Calculated properties

| Crystal | Space group | System | Functional | Remark | Result |
|---|---|---|---|---|---|
| gaseous Si(GeH3)(OMe)3 | - | name: (germyl)trimethoxysilane | G0W0@ωB97X-D3(BJ)//ωB97X-D3(BJ) | not checked against measurements | binding energy of occupied level 14 (counted from the highest, with levels of like energy grouped) 22.5 eV; binding energy of occupied level 15 (counted from the highest, with levels of like energy grouped) 22.9 eV; binding energy of occupied level 16 (counted from the highest, with levels of like energy grouped) 31.0 eV; binding energy of occupied level 17 (counted from the highest, with levels of like energy grouped) 31.8 eV |
| amorphous Si40O70 cell representing SiOₓ at x = 1.75 | - | one NH3 molecule, at one cell's bottleneck, in a ring of 7 Si and 6 O atoms, centred 2.39 Å from the nearest atom of the undisturbed glass, closest contact H to O 2.02 Å | r²SCAN+rVV10 | not checked against measurements; the glass is a bond-switching model | barrier to permeation (highest point of the easiest path through the glass, relative to the free gas) 0.29 eV; barrier to diffusion (highest point of the easiest path through the glass, relative to the lowest site) 1.00 eV; zero-point correction to the barrier to permeation 0.10 eV |
| aqueous H2O2 oxidation, with NH3 participating, of the Si–Ge bond in a cluster mimicking SiGe (SiH(OH)2-GeH3) | - | 3 extra waters included explicitly, relative to the preassociated etchant at 1 M, multistep oxidation path | PBE0-D3(BJ)/SMD//B3LYP-D4 | this method missed its lab check | Gibbs energy of the reactant complex relative to the separated reactants (25 °C) 13.6 kJ/mol; Gibbs energy of the first transition state relative to the separated reactants (Si-O forms and H transfer, 25 °C) 41.7 kJ/mol; Gibbs energy of the intermediate relative to the separated reactants (adduct, 25 °C) 30.2 kJ/mol; Gibbs energy of the second transition state relative to the separated reactants (Ge-O forms, Si-Ge breaks, O-O breaks and 2 H transfers, 25 °C) 42.5 kJ/mol; Gibbs energy of the product complex relative to the separated reactants (25 °C) -431.6 kJ/mol |
| InF3 surface with (01-12) orientation | - | ligand transfer F* + SiBr4 → Br* + SiFBr3, which hands Br to a top In atom (originally bonded to 6 F), simulation cell with a 1.17 nm² cross-section parallel to the surface | rev-vdW-DF2//r²SCAN+rVV10 | r2SCAN+rVV10 missed its lab check on barriers; a more strongly bound state lies off this path | overall barrier (largest rise from any state to a later one, desorption included) 0.28 eV |
| bare Ir(111) | - | W atom (bonded to O and 4 Cl, and to 2 Ir of the surface) of intact adsorbed WOCl4, coverage 0.98 per nm² | r²SCAN on r²SCAN+rVV10 geometries | partly dissociated, with a bond stretched by over 18%; at best metastable, as a reacted form is lower | Bader charge of W (ground state) 2.09 e; Bader charge of W (with the core hole, counting its charge) 1.63 e; adsorbate's gain of Bader electrons with the core hole (which overstates the charge transfer) 1.19 |
| Pt | Fm-3m | tensile loading in the [111] direction, uniaxial stress state | r2SCAN | a lower, probably false magnetic state was set aside; sensitive to the electronic smearing; past the first instability in r2SCAN | true tensile stress (at 20% tensile strain) 22.4 GPa; true tensile stress (at 22.5% tensile strain) 22.7 GPa; true tensile stress (at 25% tensile strain) 22.8 GPa; true tensile stress (at 27.5% tensile strain) 22.5 GPa; true tensile stress (at 30% tensile strain) 22.1 GPa |
| fourth transition state in the aqueous cleavage of the Ge-O bond of Ge(OH)3-OGe(OH)3 (a cluster model of GeO2) by oxalic acid | - | 3 further explicit waters, etchant at 1 mol/L, associative path; at this point: H transfer | B3LYP-D4/C-PCM | - | Ge-O distance (bond to the leaving group) 1.886 Å; magnitude of the imaginary frequency 220 cm-1 |
| H interstitial in amorphous In-Sb-O (In:Sb = 5:1) | - | no. of sampled sites that can trap electrons: 12, Fermi level position: CBM | DD-PBE0 | a learned potential made the glass; not checked against measurements | share of sites whose stable charge is +1 100 % |
| As_Ga near the Al2O3/cation-terminated In0.5Ga0.5As(001) interface | - | 6.5 Å into the In0.5Ga0.5As from interface 1, the upper cation-terminated (001) face of In0.5Ga0.5As against Al2O3, at a site bonded to 4 As, Fermi level at the VBM of In0.5Ga0.5As, against grey As and α-Ga | r2SCAN | one site in one model; not checked against measurements | formation energy (charge +1) 1.90 eV; formation energy (charge 0) 2.07 eV |
| amorphous Zr2Al2O7 | - | one Kr atom | PBE0-D3(BJ) on r²SCAN+rVV10 geometries | not checked against measurements; a learned potential made the glass | solution energy at the lowest site (from the free gas, negative if bound, median over 5 cells) 1.86 eV |
| SiH3N(CH3)2(ads) → SiH2N(CH3)2(ads) + H(ads) on NbSi2(10-12) (Si termination, Si precoverage 13.7 nm⁻²) | - | 1.53 nm² of surface per periodic cell | r²SCAN+rVV10//rev-vdW-DF2 | the same calculation in rev-vdW-DF2 missed its lab check on clean surfaces' barriers; the layer has a lower arrangement that the search missed; the barrier may be too high, as the path starts above the reactants' lowest state | energy of the transition state relative to the gas-phase reactant -0.10 eV |
| α-quartz (SiO2) (0001) with 9.7 geminal SiOH/nm², 6.3 OH/nm² replaced by Cl | - | recoil ejection of SiCl2 from the surface, 27.9 eV kick of the SiCl2 group as a whole away from the surface along its normal, attached through 2 Si-O bonds, Si 3.86 Å below the topmost atom, 1.44 nm² cell at 0 K, one trajectory, fragment = kicked atoms with any co-departing ligands, minus dropped ones | r²SCAN molecular dynamics | - | magnetic moment within the departing fragment's atomic spheres (at 66.77 fs) 0.29 μB; magnetic moment within the departing fragment's atomic spheres (at 80.27 fs) 0.00 μB |
| the reaction Al(CH3)(Cp)* → Al(CH3)* + (Cp)* on Al/Ru-terminated RuAl(110) | - | - | harmonic transition-state theory on RPBE//rev-vdW-DF2 | - | log10 of the backward rate constant in s⁻¹ (300 °C, per site at unit coverages) 7.2 |
| indium gallium oxide (amorphous, 3 In per 1 Ga) | - | O atom (bonded to 4 In; 3.16 Å from the defect) at an O vacancy holding one H (charge -1; as H on metal; the missing O was bonded to 4 In; nearest metals In at 2.0 Å, In at 2.3 Å, In at 2.3 Å, In at 2.3 Å and In at 3.6 Å) | r2SCAN | not checked against measurements; a learned potential made the glass; it may ionize in a larger cell; metals trap two of the electrons, and in HSE06 such forms are almost never as stable as charge +1; without the cell's charged background, about 0.2 eV higher per unit of positive charge; with the core hole its sign may differ | initial-state O 1s binding-energy shift (relative to its element's mean in the defect-free film) 0.17 eV; initial-state O 1s binding-energy shift (relative to the same atom without the defect) 0.04 eV |
| 4H-SiC(0001), with one OH on each top Si atom | - | recoil ejection of Si(OH) from the surface, outward momentum normal to the surface imparted to the entire Si(OH) moiety, attached via 3 Si–C bonds with its Si lying 2.06 Å beneath the topmost atom, 0.98 nm² simulation cell, 0 K | r²SCAN molecular dynamics | not checked against measurements; may be off, as the trajectory didn't conserve energy well; the threshold for a recoil of one of its atoms alone could be quite different | threshold recoil energy 13.4 eV; ratio of the threshold recoil energy to the frozen-atom removal energy 1.32 |
| (Zn, Sn) co-doped layered hexagonal AlN with 4.17% Zn and 4.17% Sn on the cation sites, layers held flat | - | no applied stress, one SQS realization with cell contents Al44Zn2Sn2N48 | LDA | not checked against measurements | lattice constant a 3.294 Å; lattice constant c 4.173 Å |